- BaFe12O19 in P63/mmc: r2SCAN meta-GGA (remark: with HSE06's ε∞) maximum Gamma-point phonon wavenumber with the LO-TO correction 723 cm-1
- Cs2SnI6 in Fm-3m: RPBE maximum Gamma-point phonon wavenumber with the LO-TO correction 156 cm-1
- orthorhombic Nb₃KO₈ in Cmcm: revPBE+D3 maximum Gamma-point phonon wavenumber with the LO-TO correction 980 cm-1
- rock-salt TiN in Fm-3m: revPBE (remark: the same as without the splitting, since it is a metal in revPBE) maximum Gamma-point phonon wavenumber with the LO-TO correction 493 cm-1
- rock-salt MgS in Fm3̄m: DFT-LDA maximum Gamma-point phonon wavenumber with the LO-TO correction 404 cm-1, zone-centre longitudinal optic mode frequency 404 cm-1; vs experiment: zone-centre LO phonon 430 cm⁻¹ (NaCl type)
- monoclinic MnCoNiLi₃O₆ in C2: DFT (PBEsol) maximum Gamma-point phonon wavenumber with the LO-TO correction 622 cm-1
- inverse spinel Fe₂MgO₄ in Imma: optB86b-vdW (remark: the same as without the splitting, since it is a metal in optB86b-vdW) maximum Gamma-point phonon wavenumber with the LO-TO correction 620 cm-1
- tarapacaite (CrK₂O₄): PBE0 maximum Gamma-point phonon wavenumber with the LO-TO correction 1021 cm-1
- tetragonal Al₁₄Ca₁₂O₃₃ in I4̄: revPBE maximum Gamma-point phonon wavenumber with the LO-TO correction 877 cm-1
- rhombohedral TiCoO₃ in R3̄: revPBE+D3 (remark: D3 may have made this false) maximum Gamma-point phonon wavenumber with the LO-TO correction 678 cm-1
- cubic diamond (C): DFT (PBEsol) maximum Gamma-point phonon wavenumber with the LO-TO correction 1306 cm-1; vs experiment: zone-centre LO phonon 39.96 THz (diamond)
- alpha-Sn: PBE+D3 (remark: the same as without the splitting, since it has no polar mode) maximum Gamma-point phonon wavenumber with the LO-TO correction 180 cm-1; vs experiment: zone-centre LO phonon 6 THz, or 200 cm⁻¹ (α, 90 K, inelastic neutron scattering)
- TmPO4 in I41/amd: PBE+D3 maximum Gamma-point phonon wavenumber with the LO-TO correction 1160 cm-1
- InTi₂C MAX phase: vdW-DF3-opt2 (remark: the same as without the splitting, since it is a metal in vdW-DF3-opt2) maximum Gamma-point phonon wavenumber with the LO-TO correction 638 cm-1
- zinc-blende CuCl: r2SCAN+D3 maximum Gamma-point phonon wavenumber with the LO-TO correction 202 cm-1, zone-centre longitudinal optic mode frequency 202 cm-1; vs experiment: zone-centre LO phonon 210 cm⁻¹ (zincblende)
- rock-salt CoO in Fm3̄m: AM05 (remark: the same as without the splitting, since it is a metal in AM05) maximum Gamma-point phonon wavenumber with the LO-TO correction 358 cm-1; vs experiment: zone-centre LO phonon 520 cm⁻¹ (rock-salt, neutron scattering)
- chalcopyrite CuGaS2 in I-42d: DFT (PBEsol) maximum Gamma-point phonon wavenumber with the LO-TO correction 381 cm-1
- monoclinic MnBiO₃ in C2/c: BLYP maximum Gamma-point phonon wavenumber with the LO-TO correction 585 cm-1
- B2 CsCl: revPBE+D3 maximum Gamma-point phonon wavenumber with the LO-TO correction 148 cm-1, zone-centre longitudinal optic mode frequency 148 cm-1; vs experiment: zone-centre LO phonon 160 cm⁻¹ (CsCl type)
- rock-salt LaS in Fm3̄m: DFT (PBEsol) (remark: the same as without the splitting, since it is a metal in PBEsol) maximum Gamma-point phonon wavenumber with the LO-TO correction 268 cm-1
- cubic ZrO₂ in Fm3̄m: revPBE+D3 maximum Gamma-point phonon wavenumber with the LO-TO correction 649 cm-1, zone-centre longitudinal optic mode frequency 649 cm-1; vs experiment: zone-centre LO phonon 680 cm⁻¹ (fluorite)
- monoclinic VLaO₄: HSEsol maximum Gamma-point phonon wavenumber with the LO-TO correction 984 cm-1
- spinel Cr₂CdO₄ in Fd3̄m: BLYP maximum Gamma-point phonon wavenumber with the LO-TO correction 631 cm-1
- eskolaite (Cr₂O₃): r2SCAN+U (remark: with HSE06's ε∞) maximum Gamma-point phonon wavenumber with the LO-TO correction 748 cm-1
- anosovite-type Ta₃N₅: HSE06 hybrid DFT maximum Gamma-point phonon wavenumber with the LO-TO correction 979 cm-1
- tetragonal MoSrO₄: B3LYP maximum Gamma-point phonon wavenumber with the LO-TO correction 920 cm-1
- orthorhombic Nb₆K₄O₁₇ in Pna2₁: r2SCAN, harmonic maximum Gamma-point phonon wavenumber with the LO-TO correction 937 cm-1
- AlB2-type MgB₂ in P6/mmm: rev-vdW-DF2 (remark: the same as without the splitting, since it is a metal in rev-vdW-DF2) maximum Gamma-point phonon wavenumber with the LO-TO correction 684 cm-1
- orthorhombic K₂SO₄ in Pnma: revPBE+D3 maximum Gamma-point phonon wavenumber with the LO-TO correction 1142 cm-1
- rock-salt RbI in Fm3̄m: r2SCAN meta-GGA maximum Gamma-point phonon wavenumber with the LO-TO correction 101 cm-1, zone-centre longitudinal optic mode frequency 101 cm-1; vs experiment: zone-centre LO phonon 103 cm⁻¹ (infrared reflectivity oscillator fit)
- calcite-type FeBO3 in R-3c: revPBE+D3 (remark: D3 may have made this false) maximum Gamma-point phonon wavenumber with the LO-TO correction 1261 cm-1
- wurtzite BeO: r2SCAN+rVV10 maximum Gamma-point phonon wavenumber with the LO-TO correction 1117 cm-1; vs experiment: zone-centre LO phonon 1095 cm⁻¹ (wurtzite, single crystal, E1)